Formula & Space group & Functional & min. Ta–1NN distance [Å] & Longest Ta–X distance (X = first-shell neighbor) [Å] \\
\hline
TaV$_2$Rh$_3$Ni$_6$ & C2/m, #12 & DFT (r2SCAN) & 2.557 & 2.617 \\
Ti$_2$Ta$_2$Nb$_2$C$_3$ & C2/m, #12 & DFT (r2SCAN) & 2.167 & 2.182 \\
Ta$_2$MoS$_5$Se & Cm, #8 & r2SCAN+D3(BJ) & 2.447 & 2.585 \\
TaTi$_2$S$_2$Se$_4$ & Cm, #8 & r2SCAN+D3(BJ) & 2.430 & 2.591 \\
LuTaSe$_4$ & P2/c, #13 & hybrid DFT (HSE06) & 2.428 & 2.655 \\